## monoclinic Bi₂Ag₂Ba₂Se₅S (Pm, monoclinic)
PBEsol+D3 results
remark: doubtful: it includes the strain energy of another functional's geometry
excess enthalpy over a mechanical mixture of P21/m BaAgBiSe₃ and P21/m BaAgBiS₃: 3.244 meV per atom